Calculated properties

TaWTi2C4 (space group Pmm2)
functional: DFT (PBEsol)
calculated band gap: 0.0 eV

LiCa2AgI6 (space group R3)
functional: HSE06 hybrid DFT
calculated band gap: 4.2 eV

ordered Mg0.25Cd0.75Se (space group P-42m), using the MnCd3Se4 cell parameters
functional: r2SCAN meta-GGA
calculated band gap: 1.6 eV

CaCdSi (space group F-43m), using the CaMgSi cell parameters
functional: HSE12s
calculated band gap: 0.9 eV

Cs2CaZnAs2 (space group P-4m2)
functional: HSE06 hybrid DFT
calculated band gap: 1.4 eV

1T-VSe2, (0001)-plane biaxial strain: +0.8%
functional: DFT-LDA
calculated band gap: 0.0 eV

Cu2GaAlSe4 (space group I-4)
functional: ωB97X
calculated band gap: 6.1 eV
observed: CuAl0.5Ga0.5Se2 (alloy): band gap 2.21 eV (single crystal, 10 K, from A exciton series, wavelength-modulated reflectivity)

L21 MnFe2Si, ε_[001] = -0.75%, uniaxial
functional: MS0
calculated band gap: 0.0 eV